Simulation summary

Ti$_2$MoRh (P4/mmm); r2SCAN meta-GGA; width of the photon-energy range with hyperbolic dispersion 0.00 eV; mean interband ε″ (800–2500 nm) 52
Ca$_2$ZnSi$_3$ (Imm2); r2SCAN meta-GGA; formation energy per atom -0.46 eV/atom
La5Ni5Zn2 (C2/m); r2SCAN meta-GGA; ω$_p$ 2.46 eV; Fermi velocity v$_F$ (rms) 3.03 ×10⁵ m/s; interconnect figure of merit ρλ 27.0 ×10⁻¹⁶ Ω m²; lowest plasma frequency ω$_p$ 1.93 eV; max. plasma freq. 2.97 eV; ρ$_{0λ}$ along the best axis 20.4 ×10⁻¹⁶ Ω m²
Ni$_{14}$GaP (P4/mmm); r2SCAN meta-GGA; net magnetization 0.50 μB per atom
C$_5$H$_5$BrCuN$_3$O$_2$ (P2$_1$/c); r2SCAN+rVV10; hole effective mass along [100] 0.95 m0; m$_h$* (∥ b) 5.7 m0
LaRh$_2$Cu$_4$ (I4/mmm); r2SCAN meta-GGA; lanthanum 5d density of states at the Fermi energy per eV per lanthanum atom 0.49; lanthanum 4f density of states at the Fermi energy per eV per lanthanum atom 0.038; rhodium 4d density of states at the Fermi energy per eV per rhodium atom 0.64; copper 3d density of states at the Fermi energy per eV per copper atom 0.10
Y$_2$In$_3$Ge$_3$ (Pmmm); r2SCAN meta-GGA; occupation n_4s per Ge atom 1.5; occupied Ge 4s band center relative to the Fermi level -8.09 eV; occupation n_4p per Ge atom 2.6; occupied Ge 4p band center relative to the Fermi level -2.97 eV
YPTeSe3 (P-1); r2SCAN+rVV10 shifted to the HSE06 gap; 589 nm refractive index for polarization 15° off the c-axis 2.97; n(589 nm) at 12° from the b axis 3.10; n(589 nm) nearly ⊥ bc 3.22